Within HSE06 on r2SCAN geometries, an In atom (bonded to 5 O; to 6 O without the defect; 2.45 Å from the defect) at an O vacancy (charge 0; the missing O was bonded to 2 In and 1 Zn; nearest metals Zn at 1.6 Å, In at 1.9 Å, In at 2.5 Å, Ga at 3.0 Å and Ga at 3.5 Å) in underdense amorphous InGaZnO4 of density 4.75 g/cm³ (remark: such values missed their lab check, which had only other elements; a learned potential made the glass) is found to have a C_Q (e²qQ/h) of ¹¹⁵In of 122 MHz.